We ran PET-OMAD-S (machine-learned potential) on a neutral In antisite on the Au site (In_{Au}) (site 2 of 2) in Au4InSb (P2/c) (24-atom supercell, referenced to the pure elements) and found that its formation enthalpy is 0.0 eV.
When a neutral vacancy on the Ta sublattice (V_{Ta}) in Hf2TaGe2 (P4/mbm) (30-atom supercell, referenced to the pure elements) is calculated with BLYP (remark: doubtful: it includes the strain energy of another functional's geometry), the formation enthalpy is 1.5 eV.
When a neutral Se vacancy (site 1 of 4) in Mg2Pb5Se7 (P-1) (28-atom cell, from the pure elements) is calculated with LDA (remark: doubtful: it includes the strain energy of another functional's geometry), the formation enthalpy is 2.6 eV.
When a neutral vacancy on the Ga sublattice (V_{Ga}) in Sc2GaAlN4 (C2/m) (32-atom supercell, referenced to the pure elements) is calculated with r²SCAN+SOC, the formation enthalpy is 6.1 eV.